DFT results

At the PBEsol on r2SCAN geometries level, Ru impurity in zirconium monocarbide (Fm$\bar{3}$m) (rich conditions defined by equilibrium with the elemental solids or by vacancy formation energies falling to zero, other intermetallic or compound phases disregarded) (remark: the same calculation in r2SCAN missed its lab check; this route is in doubt) shows an equilibrium activation energy of diffusion by Zr vacancies, from its most stable site (Zr-rich) of 10.10 eV and an equilibrium activation energy of diffusion by Zr vacancies, from its most stable site (C-rich) of 9.13 eV.